Computed values

iPrOH adsorbed on fluorinated monoclinic HfO2(001), with 7.6 bridging F per nm² (not dissociated, surface concentration 0.95E14 cm-2) was studied in RPBE-D3//r2SCAN+rVV10 (remark: not checked against measurements; one of several forms of this termination; the surface is metastable, as it has a lower form), where its adsorption energy E$_{ads}$ (negative = exothermic) equals -1.33 eV.
Within DFT (PBEsol), the band of the umbrella of GeH3 bonded to Ge (mixed with the umbrella of GeH3 bonded to Si; one mode per cell) at the reacting site after the step Ge2H6(g) → GeH3* + GeH3* (at two bonded surface atoms (bare Si and bare Ge)) on H/Si(110) (H-capped everywhere but the reacting site) (supercell cross-section 1.3 nm²) (remark: the product may have lower forms) is found to have an ω$_{harm}$ of 725 cm⁻¹.
the aqueous cleavage of the W-O bond of WO2(OH)-OWO2OH (a cluster model of WO3) by acid hydrolysis with H3O⁺ (4 further explicit waters, etchant at 1 mol/L, hydrolysis) was studied in LC-ωPBE-D3(BJ)/SMD//B3LYP-D4 (remark: this method missed its lab check; the change with temperature is unreliable; the vibrations don't confirm a saddle; the metal has fewer neighbors than in many solids, so may react far more easily than its film; the metal may hold too few waters; ωB97M-V's barriers on metals are below measured ones; forms with a further bridge, which can be much lower, were left out), where its log10 of the Eyring rate constant per bond (s⁻¹) at 80 °C and 1 M etchant equals 6.6 and its log10 of the Eyring rate constant per bond (s⁻¹) at 160 °C and 1 M etchant equals 7.8.
gallium vacancy in the vicinity of the interface between a pseudomorphic Al$_{0.5}$Ga$_{0.5}$N layer and GaN(0001) (1.6-Å depth in GaN relative to interface 2, (000$\bar{1}$) (N-polar) GaN face adjoining Al$_{0.5}$Ga$_{0.5}$N, bonded to 4 N atoms) was studied in HSE06 hybrid DFT (remark: one site in one model; this method missed its lab check), where its thermodynamic charge transition level ε(0/-1) referenced to the GaN valence band maximum equals 1.34 eV, its trap depth below the GaN conduction band edge, 0/-1 transition equals 1.87 eV, its thermodynamic charge transition level ε(0/-1) referenced to the Al$_{0.5}$Ga$_{0.5}$N valence band maximum equals 1.66 eV, its trap depth below the Al$_{0.5}$Ga$_{0.5}$N conduction band edge, 0/-1 transition equals 2.49 eV, its thermodynamic charge transition level ε(-1/-2) referenced to the GaN valence band maximum equals 1.77 eV and its trap depth below the GaN conduction band edge, -1/-2 transition equals 1.44 eV.
TiO$_{2}$ (anatase, 16 f.u.) with Ti partially replaced by 1 Pb and 2 Ta (lowest in energy of the arrangements tried, cell shape and volume relaxed, space group P1, parent anatase cell axes with a ≤ b) was studied in PBEsol on r2SCAN+rVV10 geometries (remark: not checked against measurements), where its average BEC of Ti along a equals 6.14 e, its mean Ti BEC along b equals 6.20 e, its average Born effective charge of Ti along the c axis equals 5.27 e, its average BEC of Ta along a equals 7.13 e, its mean Ta BEC along b equals 7.63 e and its average Born effective charge of Ta along the c axis equals 6.76 e.
Within RPBE//rev-vdW-DF2, the reaction HI* → H* + I* on Rh(111) precovered with 1.3 hfac per nm² (1.57 nm² cell, hfac: hexafluoroacetylacetonate) (remark: not checked against measurements) is found to have a reaction energy for separately adsorbed reactants and products of -1.72 eV.
the Co_Ti substitutional defect at the (131) twin boundary in C54-type TiSi$_{2}$ (area per solute 0.73 nm², axis convention a < b < c) was studied in DFT (PBEsol) (remark: not checked against measurements), where its ΔE$_{seg}$ for the lowest-energy segregation site, bulk TiSi$_{2}$ substitutional reference (negative = attractive) equals -0.71 eV.
an O vacancy with added H near the interface of SiO2 on the polar faces of GaN (2.5 Å into the amorphous SiO2 from interface 1, the Ga face, (0001), of GaN against SiO2) was studied in HSE06 hybrid DFT (remark: one site in one model; a metastable level; the passivant doesn't stay bonded at the defect; this method missed its lab check), where its thermodynamic charge transition level ε(+2/+1) referenced to the GaN valence band maximum equals 0.31 eV, its thermodynamic charge transition level ε(+1/0) referenced to the GaN valence band maximum equals 3.19 eV and its thermodynamic charge transition level ε(0/-1) referenced to the GaN valence band maximum equals 2.05 eV.
Substitutional Fe on the Sn site in rutile SnO$_{2}$ (P4$_{2}$/mnm) (q = -1, 5 unpaired e⁻, directional avg., excl. free-carrier scattering) was studied in r2SCAN + T-matrix and Boltzmann transport (remark: this method missed its lab check on dopants that give free carriers; the defect's scattering is probably a little low; leaves out scattering by the defect's spin or reorientation), where its lattice thermal conductivity κ$_{L}$ (300 K, 1e17 defects/cm³) equals 47.1 W/mK, its lattice component of the thermal conductivity at room temperature with 1 × 10¹⁸ defects per cm³ equals 47.1 W/mK, its phonon thermal conductivity at room temperature and a defect density of 1 × 10¹⁹ cm⁻³ equals 46.7 W/mK, its κ$_{latt}$(300 K) at a defect concentration of 1×10²⁰ cm⁻³ equals 43.3 W/mK and its lattice thermal conductivity at room temperature for a defect concentration of 1 × 10²¹ cm⁻³ equals 28.6 W/mK.
A Zn atom (bonded to 4 O; 3.58 Å from the defect) at an O vacancy holding two H (charge 0; as two H on metals; the missing O was bonded to 2 Ga and 1 Zn; nearest metals Ga at 1.7 Å, Ga at 2.9 Å, Ga at 3.1 Å, Zn at 3.6 Å and Ga at 3.7 Å) in a-Ga-Zn-O (cation ratio Ga:Zn = 1:1) was studied in r2SCAN meta-GGA (remark: not checked against measurements; a learned potential made the glass; includes a lasting rearrangement of the glass; with the core hole its sign may differ), where its initial-state Zn 1s binding energy relative to the average for zinc in the defect-free film equals -0.49 eV and its initial-state chemical shift of the Zn 1s XPS binding energy from the same atom's defect-free value equals -0.13 eV.
Be on Al's site at the As core of the perfect 60° dislocation in AlAs (F$\bar{4}$3m) (Burgers vector 1/2⟨110⟩, line along ⟨110⟩, glide plane (111), core structure: glide set, with a 5/7 ring and a single period, one defect per 16.1 Å of line) was studied in r2SCAN meta-GGA, where its nearest-neighbor distance of Be in bulk, q = -1 equals 2.31 angstrom and its net charge on the beryllium atom from Löwdin population analysis, for the bulk defect with total charge -1 equals 1.38 e.
a short-circuited TaC(111)/ZnO(0001)/TaC(111) capacitor with a wurtzite film and Ta-terminated electrodes (8 cation planes thick, rock-salt TaC strained to fit the film, single domain, planes counted from the interface that the polarization points away from) was studied in r2SCAN+rVV10 (remark: not checked against measurements; an interface reacted), where its plane-resolved DOS at E = E$_{F}$ in cation plane no. 7 equals 0.054 per eV per cation and its plane-resolved DOS at E = E$_{F}$ in cation plane no. 8 equals 0.19 per eV per cation.
MoF$_{6}$* dissociation to MoF$_{5}$* + F* on the (112) face of Si-terminated tetragonal MoSi$_{2}$ carrying 3.2 N(CH$_{3}$)$_{2}$ per nm² (cell cross-section 1.24 nm^2) was studied in harmonic transition-state theory on RPBE//rev-vdW-DF2 (remark: the saddle is mainly another motion than the bond's breaking; may be too fast, as any rise to the separated fragments isn't counted), where its lg(k$_{fwd}$/s⁻¹) at 200 °C equals 3.3, its lg(k$_{fwd}$/s⁻¹) at 300 °C equals 4.8 and its lg(k$_{fwd}$/s⁻¹) at 400 °C equals 5.9.
an O vacancy near the interface of SiO$_{2}$ on Si-strained Si$_{0.75}$Ge$_{0.25}$(001) (layer: amorphous SiO$_{2}$, distance from interface 1: 0.4 Å, bonded atoms: 2 Si) was studied in HSE06 hybrid DFT (remark: one site in one model; one charge is only metastable; this method missed its lab check; includes rebonding), where its mass-weighted distortion ΔQ (+2/0) equals 12.9 amu^½ Å.
the association complex formed by TaBr$_{5}$ and SiH$_{2}$I$_{2}$ in the gas phase before they exchange ligands to yield TaBr$_{4}$I and SiH$_{2}$BrI (total electron spin 0) was studied in ωB97X-D3(BJ), where its Si-Br bond distance (bond that forms during the reaction) equals 3.36 angstrom and its Mayer bond order (MBO) of the Si–Br bond created during the reaction equals 0.06.
Within transition-state theory on r2SCAN+rVV10, the reaction Zn-O + NH3 → Zn-NH2 + H-O of one molecule with one Zn-O bond in amorphous phase of InGaZnO$_{4}$ (at one 1.97 Å bond picked for a low transition state, with the attacked Zn bonded to 5 O, and the leaving O to 2 Zn, 1 Ga and 1 In at angles of 91°, 104° and 148° to the bond) (remark: not checked against measurements; a learned potential made the glass; other bonds change too; includes the molecule's move from another atom, where it may react more easily; the attacked bond doesn't fully break; a higher saddle may lie on the way; no tunnelling or back reaction) is found to have a pre-exponential factor including the ZPE term at 25 °C (log10 of the value in s⁻¹) of 13.9, a pre-exponential factor including the ZPE term at 400 °C (log10 of the value in s⁻¹) of 13.7 and a pre-exponential factor including the ZPE term at 900 °C (log10 of the value in s⁻¹) of 13.6.
Within ωB97X-D3(BJ), the gas-phase silylation Pt(MeCp)(CH3)3 + SiHCl3 → Pt(SiCl3)(MeCp)(CH3)2 + CH4 is found to have an entropy of reaction at 298 K and 1 bar of -35.0 J/(mol K) and a ZPE contribution to the enthalpy of reaction of 1.9 kJ mol⁻¹.
Within DFT (PBEsol), the band of the symmetric Si-C stretch of CH3 bonded to Si (mixed with the symmetric Si-O stretch of O bonded to two Si; one mode per cell) at the reacting site before the step O-SiMe3* + WF6 → O-WF5* + SiMe3F (earlier: SiMe3(NMe2) binds at O-H and loses NMe2 as HNMe2) on (101) surface of α-cristobalite SiO$_{2}$ with 4.9 Q³ silanols/nm² (supercell cross-section 1.6 nm²) (remark: not checked against measurements; less sure, as it couples to atoms that were held) is found to have an infrared intensity I$_{⊥}$ (per cell, field perpendicular to the surface plane) of 2.7 km/mol.
Within LAK on r2SCAN geometries, GaAlAs2 (P-4m2) with C on 3.12% of the Al sites (3.4×10²⁰ cm⁻³) (ordered alloy, periodic array of neutral dopants, at the undoped r2SCAN lattice, no spin-orbit coupling) (remark: not checked against measurements) is found to have a CB velocity ratio (doped/undoped, corrected for zone folding, at the E$_{F}$ expected for 1 e⁻ per dopant) of 0.87, a retained spectral weight (unfolded conduction band, at the level for 1 electron/dopant) of 77 %, a C-projected weight of the conduction band at the E$_{F}$ expected for one electron per dopant of 4.7 % and a fraction of the conduction band on the replaced host atom prior to doping, at the filling level for one electron per dopant of 0.4 %.
the reaction MoO(OH)I2* → MoOI2* + OH* on Mo(111) was studied in rev-vdW-DF2, where its stretched Mo-O bond length in the TS geometry (bond breaking) equals 3.04 angstrom, its TS imaginary mode frequency with a frozen slab (absolute value) equals 95 cm⁻¹, its net atomic Bader charges summed over the adsorbate in the transition state equals -1.92 e and its ZPE(TS) − ZPE(reactant state) equals -0.06 eV.
Within r2SCAN meta-GGA, an O atom (neighbours Ga at 1.84 Å (which has 3 O), Ga at 1.88 Å (5 O), Zn at 2.01 Å (4 O), Zn at 2.49 Å (5 O); 4.88 Å from the defect) at an O vacancy holding one H (charge 0; as H on metal; the missing O was bonded to 1 In and 2 Ga; nearest metals Ga at 1.8 Å, Ga at 2.3 Å, Ga at 3.1 Å, In at 3.4 Å and Ga at 3.5 Å) in non-crystalline In–Ga–Zn oxide with [In]:[Ga]:[Zn] = 1:2:1 (remark: a learned potential made the glass; this form is never the stable one in HSE06) is found to have a s-like net spin within the atom's PAW radius of 0.009 electrons and a spin-up minus spin-down p occupancy of the atom's PAW sphere of 0.072 electrons.
Within PBEsol on r2SCAN+rVV10 geometries, the perovskite phase of BaTiO$_{3}$ (commensurate (001) film on LaNiO$_{3}$, space group P4mm, indexed on the pseudocubic cell with a ≤ b) (remark: not checked against measurements) is found to have an average BEC of Ba along a of 2.75 e, a mean Ba BEC along b of 2.75 e, an average Born effective charge of Ba along the c axis of 3.00 e, an average BEC of Ti along a of 6.72 e, a mean Ti BEC along b of 6.72 e and an average Born effective charge of Ti along the c axis of 4.14 e.
a shorted FeCAP made of (001)-oriented Pca21 HfO$_{2}$ and W(110) electrodes (8 cation planes thick, bcc W strained to fit the film, abrupt single-domain model, polarization counted from cubic fluorite, with 1 O removed for each outermost cation at its top interface, polarized away from the top interface) was studied in LDA on r2SCAN+rVV10 geometries (remark: not checked against measurements), where its change in conduction band offset at the top electrode relative to the stoichiometric interface equals -0.15 eV.
Within HSE06 hybrid DFT, a Fe interstitial in α-Al$_{2}$O$_{3}$ (R$\bar{3}$c) (overall spin moment 2 μB when the defect charge is +4, 1 μB when it is +3) (remark: an unsure charge correction) is found to have an ε(4+/3+) − E$_{v}$ of 0.18 eV and an E$_{c}$ − ε(4+/3+) of 7.94 eV.